First-principles data

r2SCAN+rVV10 predicts that ZrCu2Zn in Fm-3m has a magnetization M of 0.00 Bohr magnetons per atom.
DFT-r2SCAN gives Sr<sub>2</sub>LuTaO<sub>6</sub> in C2/m, monoclinic a magnetization M of 0.00 Bohr magnetons per atom.
rev-vdW-DF2 gives germanium monosulfide (GeS) in Pca2<sub>1</sub>, orthorhombic a magnetization M of 0.00 Bohr magnetons per atom.
DFT-r2SCAN gives Na3ErF6 in R3 (remark: 4f moments left out) a magnetization M of 0.00 Bohr magnetons per atom.
r2SCAN+rVV10 predicts that La<sub>2</sub>NiI in P6<sub>3</sub>/mmc, hexagonal has a magnetization M of 0.00 Bohr magnetons per atom.
DFT-r2SCAN gives Ba2RuH6 in Fm-3m a magnetization M of 0.00 Bohr magnetons per atom.
r2SCAN+D4 gives CuSbI in P-3m1, trigonal a magnetization M of 0.00 Bohr magnetons per atom.
DFT-r2SCAN gives BaY<sub>2</sub>NiO<sub>5</sub> in Immm, orthorhombic a magnetization M of 0.00 Bohr magnetons per atom.